- LiTaOsSi [F-43m]: HSE06 calculated lowest direct bandgap 2.379 eV
- TaNiGa [F-43m], under biaxial strain of -2% in the (001) plane: HSE06 calculated lowest direct bandgap 0.235 eV, energy relative to the unstrained structure 13.36 meV/atom, ⟨σ∥⟩ (tension positive) -7.107 GPa
- Hg4ZnS5 [I-4m2], +0.5% uniaxial strain along [100]: r2SCAN calculated lowest direct bandgap 0.161 eV
- CdZnGeO4 [Imma]: HSE06 calculated lowest direct bandgap 2.375 eV
- Be4CdZn3Se8 [P3m1]: PBEsol0 calculated lowest direct bandgap 3.127 eV
- YSeI [Pmmn], -2% biaxial strain in the (001) plane: sX-LDA calculated lowest direct bandgap 2.509 eV, energy relative to the unstrained structure 7.451 meV/atom, ⟨σ∥⟩ (tension positive) -1.773 GPa
- ZnHg3S4 [Amm2]: mBJ calculated lowest direct bandgap 1.129 eV
- Cs2PoBrCl5 [I4mm], under biaxial strain of +3% in the (100) plane: LDA (VWN) calculated lowest direct bandgap 3.221 eV
- CaO2 [Pna2_1], under biaxial strain of -2% in the (001) plane: HSE06 calculated lowest direct bandgap 5.867 eV
- RbAgTe [P6_3/mmc], with the lattice vectors of CsAgTe: PBEsol calculated lowest direct bandgap 0.270 eV
- O1-NiO2 [P-3m1], +1.5% uniaxial strain along [1-100], other dimensions held: DSH calculated lowest direct bandgap 2.723 eV
- orthorhombic LaTaO4: r2SCAN calculated lowest direct bandgap 3.970 eV
- BeHg2ZnTe4 [R3m], -1.2% biaxial strain in the (10-10) plane: r2SCAN calculated lowest direct bandgap 0.407 eV
- Pb4SSe2Te [P4/mmm], (001) in-plane biaxial strain of +1%, no out-of-plane cell relaxation: AM05 (remark: doubtful: the gap is so narrow that the bands may be crossed or inverted) calculated lowest direct bandgap 0.143 eV
- NaAgSe [F-43m]: PBEsol+D3(BJ) (remark: doubtful: the gap is so narrow that the bands may be crossed or inverted) calculated lowest direct bandgap 0.043 eV
- LuHOSe [P2_1/m]: PBEsol calculated lowest direct bandgap 2.633 eV